DFT results

- gas-phase dissociation SiEt2Cl2 → SiEt2Cl + Cl: ωB97M-V//ωB97X-D3(BJ) (remark: not checked against measurements) bond cleavage energy at 0 K 5.05 eV
- removal of one fluorine atom from an isolated FeOF molecule to leave FeO: CCSD(T)//ωB97X-D3(BJ) (remark: not checked against measurements; some of this molecule's thresholds have a large triples correction; a ground state's spin is unsure) bond cleavage energy at 0 K 5.26 eV
- removal of SH from gaseous SiH(SH) to leave SiH: r²SCAN-D4//ωB97X-D3(BJ) (remark: not checked against measurements) bond cleavage energy at 0 K 3.80 eV
- removal of one bromine atom from an isolated AlFBr2 molecule to leave AlFBr: CCSD(T)//ωB97X-D3(BJ) (remark: not checked against measurements) bond cleavage energy at 0 K 4.24 eV
- gas-phase dissociation WPhF5 → WF5 + Ph: PBE0-D3(BJ)//ωB97X-D3(BJ) (remark: not checked against measurements) bond cleavage energy at 0 K 2.46 eV
- the gas-phase dissociation SeO2(OH)2 → SeO(OH)2 + O: B2GP-PLYP-D3(BJ)//ωB97X-D3(BJ) (remark: not checked against measurements) bond cleavage energy at 0 K 2.41 eV
- removal of one oxygen atom from an isolated TeO(OH) molecule to leave Te(OH): PBE0-D3(BJ)//ωB97X-D3(BJ) (remark: not checked against measurements) bond cleavage energy at 0 K 3.77 eV
- gas-phase dissociation tBu-dad → (CH3)3CNCHCHN + tBu, parent molecule: 1,4-di-tert-butyl-1,4-diazabutadiene: PBE0-D3(BJ)//ωB97X-D3(BJ) (remark: not checked against measurements) bond cleavage energy at 0 K 2.99 eV
- removal of one hydrogen atom from an isolated SiH2(NCO) molecule to leave SiH(NCO): ωB97M-V//ωB97X-D3(BJ) (remark: not checked against measurements) bond cleavage energy at 0 K 2.40 eV
- removal of one bromine atom from an isolated RuBr2(CO)2 molecule to leave RuBr(CO)2: ωB97M-V//ωB97X-D3(BJ) (remark: not checked against measurements) bond cleavage energy at 0 K 2.32 eV
- removal of one fluorine atom from an isolated CF3NF2 molecule to leave NF2CF2, parent molecule: pentafluoromethylamine: r²SCAN-D4//ωB97X-D3(BJ) (remark: not checked against measurements) bond cleavage energy at 0 K 5.23 eV
- the gas-phase dissociation ZrOCl2 → ZrCl2 + O: CCSD(T)//ωB97X-D3(BJ) (remark: not checked against measurements) bond cleavage energy at 0 K 7.71 eV